Simulation summary

Q: What does r²SCAN give for triclinic MnGa7Ta8F48 (P1)?
A: The formation energy per atom is -3.1 eV per atom.

Q: What does r²SCAN give for a (10-12)-oriented surface of hexagonal Y3Mg2Pd3 (P63/mcm)?
A: The surface energy σ is 1.1 J/m^2.

Task: estimate the r²SCAN result for a (001)-oriented surface of monoclinic AgGeSiP3 (Cm) (remark: on the GeP side of (001), with the saddle 0.05 eV below the gas).
Answer: NH3 dissociation barrier starting from the gas-phase molecule at the r2SCAN level 0.00 eV

Task: estimate the r2SCAN+U result for triclinic Ca8AlCr7F40 (P-1).
Answer: ρ_calc 3.12 g/cm3 and ΔE vs. competing phases 8 meV/atom

Task: estimate the DD-r2SCANH with spin-orbit coupling result for Sr3Al2As4 (C2/c).
Answer: excess of the smallest direct bandgap over the fundamental bandgap at the DD-r2SCANH level 0.00 eV

Q: What does r2SCAN+rVV10 give for TaW (Cmmm)?
A: The ρ_calc is 18.20 g/cm3, the ΔE vs. competing phases is 45 meV/atom, the crystal binding energy relative to isolated atoms is 8.43 eV per atom and the electronic density of states at the Fermi level N(E_F) is 0.75 per eV per atom.

Q: What does the study of a defect (r2SCAN+rVV10, against HSE06's band edges) give for an interstitial fluorine atom in rhombohedral ZnInAsSe (R3m)?
A: The formation energy of the defect with the Fermi level at mid-gap, under growth conditions that favour it is 0.64 eV and the ΔE_f of the interstitial (E_F at mid-gap, μ of the pure element) is -2.89 eV.

Q: What does r²SCAN give for Sc3Au5 (P4/mmm)?
A: The average formation energy E_f for a vacancy set is 1.22 eV.

Q: What does r²SCAN give for rhombohedral FeCo6 (R-3)?
A: The volume is 11 Å3/atom.

Q: What does HSE06 with spin-orbit coupling where it matters, at 300 K give for monoclinic CdAu2GeTe2Se2 (C2)?
A: The HSE06 density-of-states hole mass m_dh is 0.98 m_0.

Task: estimate the r²SCAN result for orthorhombic Dy3CoO6 (Cmc21) (remark: 4f moments left out).
Answer: net magnetic moment μ 0.4 μ_B/atom

Task: estimate the GGA-PBEsol result for Ni7Cu3 (C2/m).
Answer: net magnetic moment μ 0.3 μ_B/atom
Experiment gives Cu0.3Ni0.7 (alloy) a saturation moment per atom of 0.17 μB (150 K, 23.4 nm thick film, at 4.5 kOe, polarized neutron reflectometry).

Task: estimate the HSE result for wurtzite-derived Mg2SbN3 (Cmc21).
Answer: calculated VBM–CBM gap 2.7 eV

Task: estimate the r²SCAN result for tetragonal NpSi2 (I41/amd).
Answer: average formation energy E_f for a vacancy set 0.66 eV

Q: What does r²SCAN give for rhombohedral Y6UO12 (R-3)?
A: The compression modulus is 147 GPa.

Task: estimate the r²SCAN result for trigonal Sc4In2O9 (P-3c1).
Answer: ρ_calc 5.08 g/cm3, ΔE vs. competing phases 45 meV/atom and crystal binding energy relative to isolated atoms 6.24 eV per atom

Task: estimate the r²SCAN result for Ca3GaN3 (P21/c).
Answer: calculated VBM–CBM gap 2.8 eV

Q: What does r²SCAN give for tetragonal MnNi2 (I41/amd)?
A: The volume is 12 Å3/atom.

Q: What does r2SCAN+rVV10 give for B20 RuGe (P213)?
A: The elongation of the equilibrium morphology is 1, the Wulff shape flatness is 1, the surface energy weighted by Wulff facet area fractions is 2.123 J/m^2 and the formation energy ΔE_f for a 5 nm crystallite is -0.050 eV per atom.

Task: estimate the r2SCAN+rVV10 result for the (010) surface of CuGe2As3 (Cc).
Answer: surface energy σ 0.9 J/m^2

Task: estimate the r2SCAN, against HSE06's band edges result for substitutional nitrogen on the oxygen site in monoclinic LiNb3O8 (P21/c).
Answer: defect emission peak energy 1.50 eV and classical capture barrier 0.49 eV

Q: What does r²SCAN give for hexagonal CaRh6GeP3 (P-6m2)?
A: The net magnetic moment μ is 0.0 μ_B/atom.

Q: What does r2SCAN+rVV10 give for Gd2In3Sn3 (Pmmm)?
A: The formation energy per atom is -0.5 eV per atom.

Q: What does r²SCAN give for the (331) surface of BaSrZnTeO6 (F-43m) (remark: perhaps lowered by a distortion)?
A: The surface energy σ is 1.2 J/m^2.

Task: estimate the band alignment (HSE06, as a correction to r2SCAN+rVV10) result for a (100)-oriented surface of monoclinic Ba2PrRuO6 (C2/m) (remark: from the mean of two faces 1.0 eV apart; about 1.5 eV more on a face of like energy; 4f levels left out).
Answer: E_v(InP) − E_v (HSE06, lowest-energy facet) -0.69 eV

Task: estimate the r²SCAN result for a (112)-oriented surface of D022 TiAl3.
Answer: r2SCAN molecular adsorption energy of H2O -0.72 eV

Task: estimate the r²SCAN result for Fe2Co (Cmcm).
Answer: compression modulus 194 GPa

Task: estimate the r2SCAN+rVV10 result for In4SbAs3 (P-43m).
Answer: ρ_calc 5.63 g/cm3, ΔE vs. competing phases 18 meV/atom, crystal binding energy relative to isolated atoms 3.12 eV per atom and electronic density of states at the Fermi level N(E_F) 0.00 per eV per atom

Q: What does r²SCAN give for InAsTe (Pnma)?
A: The volume is 32 Å3/atom.

Q: What does HSE give for tetragonal MgGaAlO4 (P4122)?
A: The volume is 10 Å3/atom.

Q: What does GGA-PBEsol give for B20 CoSi (P213)?
A: The G-modulus is 128 GPa and the elastic modulus is 326 GPa.

Q: What does B3LYP give for rhombohedral La16LuBi15O48 (R3)?
A: The calculated VBM–CBM gap is 4.8 eV.